{"formula": "RbNdO2", "sg": "R-3m", "case": "(11-20) surface, 3.6 Å film", "xc": "MACE-MPA-0 (machine-learned potential)", "E_surf [J/m^2]": 0.63}
{"formula": "Li8ZnCdN4", "sg": "P2/m, monoclinic", "xc": "LDA", "effective mass of electrons [m0]": 0.59}
{"formula": "Ca3Pd2In3Ge", "sg": "P31m, trigonal", "case": "neutral In_{Ca}, supercell size: 27 atoms", "xc": "HSE06", "electronic DOS in a window of about ±0.4 eV centered on the Fermi energy [states/eV per atom]": 0.311}
{"formula": "SiTe", "case": "2D sheet", "xc": "mTASK", "conduction band minimum below the vacuum level [eV]": 3.07}
{"formula": "K2CuP", "sg": "Cmcm, orthorhombic", "case": "neutral P_{Cu}, 32-atom supercell, referenced to the pure elements", "xc": "BLYP+D3(BJ)", "remark": "doubtful: it includes the strain energy of another functional's geometry", "defect formation enthalpy ΔHf [eV]": 0.17}
{"formula": "FeCo4Ni3", "sg": "R3m", "xc": "MACE-MPA-0 (machine-learned potential)", "cell volume per atom [A^3/atom]": 11.1}
{"formula": "Sc3Hf3MnSe2", "sg": "P-62m, hexagonal", "xc": "PBEsol", "calculated VBM–CBM gap [eV]": 0.00}
{"formula": "A-site-ordered perovskite LaFe4Cu3O12", "case": "neutral Cu_{Fe}, supercell size: 40 atoms", "xc": "BEEF-vdW", "electronic DOS in a window of about ±0.4 eV centered on the Fermi energy [states/eV per atom]": 0.426, "largest local spin magnetic moment μ_spin [μB]": 3.342}
{"formula": "GaTaO4", "sg": "C2/m, monoclinic", "case": "(100) surface plane, t_film = 18.0 Å", "xc": "HSE03", "calculated lowest direct band-gap energy E_dir [eV]": 3.212}
{"formula": "CaPd4Bi2", "sg": "P4_2/mnm, tetragonal", "case": "(100) surface plane, t_film = 8.0 Å", "xc": "r2SCAN", "E_surf [J/m^2]": 0.77}
{"formula": "W2RuNi", "sg": "P4/mmm, tetragonal", "case": "Pd_{Ni}, substitution level 1/8", "xc": "r2SCAN", "electronic DOS in a window of about ±0.4 eV centered on the Fermi energy [states/eV per atom]": 0.557}
{"formula": "atokite (Pd3Sn)", "xc": "HSE06", "calculated VBM–CBM gap [eV]": 0.00}